DFT results

HSE06 (relaxed in HSE06) run on interstitial H in amorphous In2O3 (in cells of 150 atoms), 15 sampled sites that can trap electrons, Fermi level at the conduction band minimum (remark: a learned potential made the glass; not checked against measurements) finished: share of sites whose stable charge is +1 = 100 %